Calculated properties

crystal  symmetry  case  theory  remark  result
LaSiTe  P2₁/m  non-spin-polarized  r2SCAN meta-GGA  -  formation energy -1.04 eV atom⁻¹
MgAlH₅  C2/c  -  r2SCAN meta-GGA  -  density ρ 1.42 g/cc; formation energy ΔEcp relative to the most competing phases 19 meV per atom; cohesive energy (E_coh) 2.56 eV atom⁻¹
ZnTe with 1% ZnSe, doped with 10^15.4 cm⁻³ Na and 10^16 cm⁻³ Cl, grown at 475 °C with anion share 0.45  -  -  VASP (PBEsol)  an upper limit  log10 dopant solubility [cm^-3] 10.00
LaGdAc₂O₆  C2/m  -  r2SCAN meta-GGA  -  density ρ 8.30 g/cc